Simulation summary

Q: What does HISS give for the (010) surface of ordered In$_{0.8}$Al$_{0.2}$P$_{0.4}$Sb$_{0.6}$ in Cm, #8 (thickness t = 4.4 Å)?
A: The theoretical direct gap E$_{g}$,dir is 2.211 eV.

Task: estimate the HSE06+D3 result for a sheet of LiAlP2S6 in C2/c (1 layer).
Answer: theoretical direct gap E$_{g}$,dir 4.143 eV

Task: estimate the HISS result for the (10-11) surface of Ac$_{2}$S$_{2}$Te in P-3m1, #164 (thickness t = 11.1 Å).
Answer: theoretical direct gap E$_{g}$,dir 1.823 eV

Q: What does HISS+SOC give for a 2D sheet of monoclinic Ga3 S1 Se1 Te1 in Cm (number of layers: 2)?
A: The theoretical direct gap E$_{g}$,dir is 2.171 eV and the harmonic average of the effective mass of holes over crystal directions is 0.234 m_e.

Task: estimate the HSEsol result for the (10-10) surface of Cd3SSe2 in P63mc (3.7 Å film).
Answer: theoretical direct gap E$_{g}$,dir 2.608 eV

Task: estimate the HSEsol result for the (11-20) surface of ordered Hg$_{0.5}$Zn$_{0.5}$Se$_{0.25}$Te$_{0.75}$ in P3m1, #156 (thickness t = 6.6 Å).
Answer: theoretical direct gap E$_{g}$,dir 2.090 eV

Task: estimate the HSE06 result for the (11-20) surface of MgTlO6I in P312 (7.8 Å film).
Answer: theoretical direct gap E$_{g}$,dir 1.885 eV

Task: estimate the HSE03 result for the (100) surface of ordered Cd$_{0.2}$Zn$_{0.8}$O in I-4, #82 (thickness t = 7.3 Å).
Answer: theoretical direct gap E$_{g}$,dir 2.070 eV